Calculated properties

[r2SCAN] Nb6MoPt intermetallic in I4/mmm: interband imaginary permittivity ε″ at 3 eV = 18, interband imaginary permittivity ε″ at 5 eV = 16
[r2SCAN] Yb2Au intermetallic in Pnma: interband imaginary permittivity ε″ at 0.5 eV = 78, interband imaginary permittivity ε″ at 0.75 eV = 50, interband imaginary permittivity ε″ at 1 eV = 33, interband imaginary permittivity ε″ at 1.25 eV = 24, interband imaginary permittivity ε″ at 1.5 eV = 19, interband imaginary permittivity ε″ at 2 eV = 18
[r2SCAN] LaPt2CuGa2 in Cmmm: interband imaginary permittivity ε″ at 3 eV = 7.6, interband imaginary permittivity ε″ at 5 eV = 9.6
[r2SCAN] Zr2NiZn16 intermetallic in R3m: interband imaginary permittivity ε″ at 3 eV = 23, interband imaginary permittivity ε″ at 5 eV = 8.7
[r2SCAN] Sc4CBi2 in I4/mmm: interband imaginary permittivity ε″ at 3 eV = 13, interband imaginary permittivity ε″ at 5 eV = 10
[r2SCAN] NbPd6Pt2 in C2/m: interband imaginary permittivity ε″ at 3 eV = 18, interband imaginary permittivity ε″ at 5 eV = 5.7
[r2SCAN] MgAu3In intermetallic in Cm: interband imaginary permittivity ε″ at 0.5 eV = 41, interband imaginary permittivity ε″ at 0.75 eV = 58, interband imaginary permittivity ε″ at 1 eV = 54, interband imaginary permittivity ε″ at 1.25 eV = 49, interband imaginary permittivity ε″ at 1.5 eV = 40, interband imaginary permittivity ε″ at 2 eV = 22
[r2SCAN] BaCuAl intermetallic in P213: interband imaginary permittivity ε″ at 3 eV = 8.5, interband imaginary permittivity ε″ at 5 eV = 2.6
[r2SCAN+rVV10] Zr2AsSe6 in C2/m: interband imaginary permittivity ε″ at 3 eV = 10, interband imaginary permittivity ε″ at 5 eV = 12
[r2SCAN+rVV10] Y3Ru2 intermetallic in I4/mmm: interband imaginary permittivity ε″ at 0.5 eV = 37, interband imaginary permittivity ε″ at 0.75 eV = 29, interband imaginary permittivity ε″ at 1 eV = 35, interband imaginary permittivity ε″ at 1.25 eV = 27, interband imaginary permittivity ε″ at 1.5 eV = 21, interband imaginary permittivity ε″ at 2 eV = 16
[r2SCAN] calcium nickel platinum germanide CaNiPtGe2 in I-4m2: interband imaginary permittivity ε″ at 0.5 eV = 63, interband imaginary permittivity ε″ at 0.75 eV = 40, interband imaginary permittivity ε″ at 1 eV = 22, interband imaginary permittivity ε″ at 1.25 eV = 14, interband imaginary permittivity ε″ at 1.5 eV = 10, interband imaginary permittivity ε″ at 2 eV = 8.5
[r2SCAN] Sr2Pd4GeSi3 in P-4m2: interband imaginary permittivity ε″ at 0.5 eV = 43, interband imaginary permittivity ε″ at 0.75 eV = 62, interband imaginary permittivity ε″ at 1 eV = 39, interband imaginary permittivity ε″ at 1.25 eV = 28, interband imaginary permittivity ε″ at 1.5 eV = 21, interband imaginary permittivity ε″ at 2 eV = 9.3
[r2SCAN] RhCu5Zn2 intermetallic in Pbam: interband imaginary permittivity ε″ at 0.5 eV = 123, interband imaginary permittivity ε″ at 0.75 eV = 74, interband imaginary permittivity ε″ at 1 eV = 39, interband imaginary permittivity ε″ at 1.25 eV = 24, interband imaginary permittivity ε″ at 1.5 eV = 21, interband imaginary permittivity ε″ at 2 eV = 22
[r2SCAN] Zr2NbIn in P4/mmm: interband imaginary permittivity ε″ at 0.5 eV = 64, interband imaginary permittivity ε″ at 0.75 eV = 49, interband imaginary permittivity ε″ at 1 eV = 41, interband imaginary permittivity ε″ at 1.25 eV = 35, interband imaginary permittivity ε″ at 1.5 eV = 29, interband imaginary permittivity ε″ at 2 eV = 23
[r2SCAN] lanthanum platinum aluminum nitride LaPtAlN in P4/nmm: interband imaginary permittivity ε″ at 3 eV = 7.8, interband imaginary permittivity ε″ at 5 eV = 7.1
[r2SCAN] La2IrAu3Al4 intermetallic in P-4m2: interband imaginary permittivity ε″ at 0.5 eV = 78, interband imaginary permittivity ε″ at 0.75 eV = 50, interband imaginary permittivity ε″ at 1 eV = 33, interband imaginary permittivity ε″ at 1.25 eV = 25, interband imaginary permittivity ε″ at 1.5 eV = 17, interband imaginary permittivity ε″ at 2 eV = 13
[r2SCAN] YSc2AlO in P4/mmm: interband imaginary permittivity ε″ at 0.5 eV = 0.11, interband imaginary permittivity ε″ at 0.75 eV = 6.2, interband imaginary permittivity ε″ at 1 eV = 13, interband imaginary permittivity ε″ at 1.25 eV = 18, interband imaginary permittivity ε″ at 1.5 eV = 24, interband imaginary permittivity ε″ at 2 eV = 26
[r2SCAN] MgPd4Sn2 in R-3m: interband imaginary permittivity ε″ at 3 eV = 5.8, interband imaginary permittivity ε″ at 5 eV = 6.1
[r2SCAN] palladium indium telluride Pd8In2Te in P4/mmm: interband imaginary permittivity ε″ at 0.5 eV = 34, interband imaginary permittivity ε″ at 0.75 eV = 61, interband imaginary permittivity ε″ at 1 eV = 62, interband imaginary permittivity ε″ at 1.25 eV = 63, interband imaginary permittivity ε″ at 1.5 eV = 43, interband imaginary permittivity ε″ at 2 eV = 21
[r2SCAN] HfFeIrSn intermetallic in F-43m: interband imaginary permittivity ε″ at 3 eV = 19, interband imaginary permittivity ε″ at 5 eV = 12
[r2SCAN+rVV10] potassium indium sulfide K6InS4 in P63mc: interband imaginary permittivity ε″ at 3 eV = 0.48, interband imaginary permittivity ε″ at 5 eV = 1.6
[r2SCAN] CaYGa2Al2 intermetallic in P-3m1: interband imaginary permittivity ε″ at 0.5 eV = 20, interband imaginary permittivity ε″ at 0.75 eV = 32, interband imaginary permittivity ε″ at 1 eV = 20, interband imaginary permittivity ε″ at 1.25 eV = 22, interband imaginary permittivity ε″ at 1.5 eV = 22, interband imaginary permittivity ε″ at 2 eV = 16
[r2SCAN] indium tantalum sulfide InTa4S8 in P63/mmc: interband imaginary permittivity ε″ at 0.5 eV = 18, interband imaginary permittivity ε″ at 0.75 eV = 3.9, interband imaginary permittivity ε″ at 1 eV = 2.4, interband imaginary permittivity ε″ at 1.25 eV = 2.2, interband imaginary permittivity ε″ at 1.5 eV = 0.78, interband imaginary permittivity ε″ at 2 eV = 0.66
[r2SCAN] platinum copper germanide Pt5Cu2Ge in Pbam: interband imaginary permittivity ε″ at 0.5 eV = 96, interband imaginary permittivity ε″ at 0.75 eV = 68, interband imaginary permittivity ε″ at 1 eV = 55, interband imaginary permittivity ε″ at 1.25 eV = 45, interband imaginary permittivity ε″ at 1.5 eV = 31, interband imaginary permittivity ε″ at 2 eV = 21